Computed values

Task: estimate the AK13 result for NaLi₂AgI₄ in I-42m, no. 121 (uniaxially strained by -3% along [110]).
Answer: calculated smallest direct gap 4.996 eV

Task: estimate the r2SCAN result for Cs2Te5 in C2/m.
Answer: calculated smallest direct gap 0.983 eV

Measurements on In0.25Ga0.75As (alloy, F-43m) find a band gap of 1.18 eV (film, strained on GaAs, optical measurement).
Task: estimate the r2SCAN result for InGa₃As₄ in Pm, no. 6 (constrained to the InGa₃P₄ lattice).
Answer: calculated smallest direct gap 1.017 eV

Experimentally, GaP0.2As0.8 (alloy, F-43m) has a band gap of 1.65 eV (300 K, direct, electroreflectance).
Task: estimate the HSE06 result for Ga₅PAs₄ in I-4m2, no. 119.
Answer: calculated smallest direct gap 1.546 eV